{"compound": "Ag₈Bi₂Sb", "space_group": "C2/m, #12", "method": "MACE-MPA-0 (machine-learned potential)", "lowest ω_opt(Γ) (< 0 if imaginary) [cm⁻¹]": -32.41}
{"compound": "V₂NbCu₃", "space_group": "P4/mmm, #123", "method": "hybrid DFT (HSE06)", "lowest ω_opt(Γ) (< 0 if imaginary) [cm⁻¹]": 97.51}
{"compound": "Pd₂Fe₃Ni₂", "space_group": "R3m, #160", "method": "SevenNet-0 (machine-learned potential)", "lowest ω_opt(Γ) (< 0 if imaginary) [cm⁻¹]": 32.36}
{"compound": "Ti₂Fe₂RhPtAl₂", "space_group": "P-4m2, #115", "method": "PET-OMat-S (machine-learned potential)", "lowest ω_opt(Γ) (< 0 if imaginary) [cm⁻¹]": 127.6}
{"compound": "AlAsSiS", "space_group": "P3m1, #156", "method": "rev-vdW-DF2", "lowest ω_opt(Γ) (< 0 if imaginary) [cm⁻¹]": 79.53, "photon energy at which the absorption coefficient reaches 10 μm⁻¹ [eV]": 2.413, "optical reflectivity at a wavelength of 589 nm [%]": 32.52, "n at 589 nm": 3.639, "absorption index k at 589 nm": 0.226, "n at 193 nm": 1.571}
{"compound": "Nb₈V", "space_group": "I4/mmm, #139", "method": "PET-MAD-S 1.6 (machine-learned potential)", "lowest ω_opt(Γ) (< 0 if imaginary) [cm⁻¹]": 91.65}
{"compound": "Ba₂GaAgO₄", "space_group": "P4/mmm, #123", "method": "DFT (PBEsol)", "lowest ω_opt(Γ) (< 0 if imaginary) [cm⁻¹]": 87.15, "one-third of the trace of the high-frequency dielectric tensor": 5.378, "direction-averaged n(0)": 2.319}
{"compound": "BaPdSn2", "space_group": "Cmcm", "method": "DFT (PBEsol)", "lowest ω_opt(Γ) (< 0 if imaginary) [cm⁻¹]": 43.20}
{"compound": "Hg3Zn2Te5", "space_group": "Cm", "method": "PET-OMat-S (machine-learned potential)", "lowest ω_opt(Γ) (< 0 if imaginary) [cm⁻¹]": 23.39}
{"compound": "LaLuO3", "space_group": "P3m1", "system": "+0.75% uniaxial strain along [11-20]", "method": "DFT (PBEsol)", "lowest ω_opt(Γ) (< 0 if imaginary) [cm⁻¹]": 98.91, "one-third of the trace of the high-frequency dielectric tensor": 4.778, "direction-averaged n(0)": 2.186}
{"compound": "Ni2CrAl3O8", "space_group": "R-3m", "method": "PET-OMat-S (machine-learned potential)", "lowest ω_opt(Γ) (< 0 if imaginary) [cm⁻¹]": 183.4}
{"compound": "IrSbTe", "space_group": "P21/c", "method": "PET-MAD-S 1.6 (machine-learned potential)", "lowest ω_opt(Γ) (< 0 if imaginary) [cm⁻¹]": 79.26}
{"compound": "NaHTe", "space_group": "P21/m", "method": "DFT (r2SCAN)", "lowest ω_opt(Γ) (< 0 if imaginary) [cm⁻¹]": 36.09, "one-third of the trace of the high-frequency dielectric tensor": 4.125, "direction-averaged n(0)": 2.031}
{"compound": "LaAu₄Ga₃", "space_group": "P4/mmm, #123", "method": "DFT (PBEsol)", "lowest ω_opt(Γ) (< 0 if imaginary) [cm⁻¹]": 12.51}
{"compound": "ordered Cs₂AuP₀.₅Sb₀.₅", "space_group": "Amm2, #38", "method": "DFT (PBEsol)", "lowest ω_opt(Γ) (< 0 if imaginary) [cm⁻¹]": 27.68}
{"compound": "ordered Hg₀.₂₅Zn₀.₇₅S", "space_group": "P3m1, #156", "system": "+2% equibiaxial strain in (0001), other strain components zero", "method": "DFT (r2SCAN)", "lowest ω_opt(Γ) (< 0 if imaginary) [cm⁻¹]": 30.51}
{"compound": "PbInAlF₆", "space_group": "P312, #149", "method": "PET-MAD-S 1.6 (machine-learned potential)", "lowest ω_opt(Γ) (< 0 if imaginary) [cm⁻¹]": -76.41}
{"compound": "InGaCdO₄", "space_group": "R3m, #160", "method": "DFT (PBEsol)", "lowest ω_opt(Γ) (< 0 if imaginary) [cm⁻¹]": 64.19}
{"compound": "La5LuAs6", "space_group": "C2/m", "method": "SevenNet-0 (machine-learned potential)", "lowest ω_opt(Γ) (< 0 if imaginary) [cm⁻¹]": 61.48}
{"compound": "IrCo₆Pt", "space_group": "P-6m2, #187", "method": "MACE-MPA-0 (machine-learned potential)", "lowest ω_opt(Γ) (< 0 if imaginary) [cm⁻¹]": 86.95}
{"compound": "Sc₄CoCu₂Ga", "space_group": "R-3m, #166", "method": "DFT (PBEsol)", "lowest ω_opt(Γ) (< 0 if imaginary) [cm⁻¹]": 83.15}
{"compound": "PbTl₂Se₂O₈", "space_group": "R-3m, #166", "method": "DFT (PBEsol)", "lowest ω_opt(Γ) (< 0 if imaginary) [cm⁻¹]": -41.25, "one-third of the trace of the high-frequency dielectric tensor": 4.301, "direction-averaged n(0)": 2.074, "birefringence (ne − no)": 0.011}
{"compound": "Ti₂Co₃Rh₃", "space_group": "R-3m, #166", "method": "PET-OMat-S (machine-learned potential)", "lowest ω_opt(Γ) (< 0 if imaginary) [cm⁻¹]": 112.5}
{"compound": "Ta₃RhFe₂Al₃", "space_group": "P-62m, #189", "method": "DFT (PBEsol)", "lowest ω_opt(Γ) (< 0 if imaginary) [cm⁻¹]": 91.26}
{"compound": "ordered Hf₀.₅Zr₀.₅V₂", "space_group": "Cm, #8", "method": "PET-OMAD-S (machine-learned potential)", "lowest ω_opt(Γ) (< 0 if imaginary) [cm⁻¹]": 74.85}
{"compound": "Al₃Cu₄", "space_group": "I4/mmm, #139", "method": "DFT (PBEsol)", "lowest ω_opt(Γ) (< 0 if imaginary) [cm⁻¹]": 121.5}
{"compound": "Ti6PdSe2", "space_group": "P-62m", "method": "hybrid DFT (HSE06)", "lowest ω_opt(Γ) (< 0 if imaginary) [cm⁻¹]": 129.5}
{"compound": "Mn₃FeV₂Al₂", "space_group": "Fmmm, #69", "method": "MACE-MPA-0 (machine-learned potential)", "lowest ω_opt(Γ) (< 0 if imaginary) [cm⁻¹]": 157.1}
{"compound": "RuNi₂Ga", "space_group": "P4/mmm, #123", "method": "MACE-MPA-0 (machine-learned potential)", "lowest ω_opt(Γ) (< 0 if imaginary) [cm⁻¹]": 71.58}
{"compound": "ZrSiS", "space_group": "P4/nmm, #129", "system": "-3% biaxial strain parallel to (110)", "method": "vdW-DF", "lowest ω_opt(Γ) (< 0 if imaginary) [cm⁻¹]": 124.7}
{"compound": "CaPdCu", "space_group": "Imma, #74", "method": "DFT (PBEsol)", "lowest ω_opt(Γ) (< 0 if imaginary) [cm⁻¹]": 99.64}
{"compound": "C15 CaPt₂", "space_group": "Fd-3m, #227", "system": "with the lattice vectors of CaRh₂", "method": "MACE-MPA-0 (machine-learned potential)", "lowest ω_opt(Γ) (< 0 if imaginary) [cm⁻¹]": 73.31}